r2SCAN+rVV10 run on amorphous S-Sb-Ge-Se (26 at.% Sb, 20 at.% Ge and 5 at.% Se, balance S) (remark: a learned potential made the glass; this method failed its lab check; its conductivities tend to be low) finished: thermal conductivity (Allen-Feldman, 300 K) = 0.176 W/mK, thermal diffusivity at 300 K = 0.128 mm²/s